r²SCAN+rVV10 gives Au₂AgGeTe₄ (I4̄2m, No. 121) an average interband dielectric loss factor ε″ over the 800–2500 nm band of 10.

r2SCAN meta-GGA predicts that Sn₃Zn₂Ba₃ (Cmcm, No. 63) has an average interband dielectric loss factor ε″ over the 800–2500 nm band of 16.

r2SCAN meta-GGA gives Al₂In₂Ba (P4/nmm, No. 129) an average interband dielectric loss factor ε″ over the 800–2500 nm band of 24.

r2SCAN meta-GGA predicts that AlHfRu₂ (P4/mmm, No. 123) has an average interband dielectric loss factor ε″ over the 800–2500 nm band of 13.